Zn₂SnO₄ (P₄₁₂₂) with 6.25% Zr substitution for Zn (1.5×10²¹ cm⁻³), neutral dopants periodically arranged on sites of symmetry 2 with 6-fold oxygen coordination, undoped lattice constants from r2SCAN, SOC omitted by HSE06 on r²SCAN geometries (remark: not checked against measurements; another form is close in energy, and other methods may prefer it) => mean energy of the Zr d level in the conduction band relative to the VBM 6.17 eV, offset from the valence band maximum to the low-energy edge of the zirconium d resonance in the conduction band 5.94 eV, upper edge of the zirconium d resonance in the conduction band with respect to the valence-band maximum 6.37 eV, Zr d-level filling in the conduction band 0.0 %, weight on the Zr site of the Zr d level in the CB 58 %
amorphous In-Ga oxide (In:Ga = 2:1), In atom (bonded to 5 O at 2.10 to 2.17 Å), defect-free, quenched sample 7 by HSE06 on r²SCAN geometries (remark: such values missed their lab check, which had only other elements; a learned potential made the glass) => ¹¹⁵In quadrupolar coupling constant C_Q 231 MHz
monolayer boron phosphide on a polar monolayer of CuInP2Se6, 2×2 on 1×1 cells, the polar layer strained to fit, the polar layer's dipole away from boron phosphide, which lies on its side without the Cu by optB86b-vdW (remark: not checked against measurements) => valence band offset (boron phosphide's edge minus the polar layer's) 0.386 eV, valence band edge of boron phosphide relative to the vacuum below the polar layer -5.107 eV, conduction band offset (boron phosphide's edge minus the polar layer's) 0.432 eV, conduction band edge of boron phosphide relative to the vacuum below the polar layer -4.169 eV
amorphous Ga-Zn mixed oxide with a molar Ga-to-Zn ratio of 1:5, O atom (bonded to 4 Zn; 3.58 Å from the defect) at an O vacancy (charge 0; the missing O was bonded to 5 Zn; nearest metals Zn at 1.9 Å, Zn at 2.0 Å, Zn at 2.1 Å, Zn at 2.4 Å and Zn at 2.6 Å) by DFT-r2SCAN (remark: such values missed their lab check; a learned potential made the glass) => electric quadrupole coupling constant C_Q of the O-17 nucleus -2.59 MHz, electric-field-gradient (EFG) asymmetry η 0.58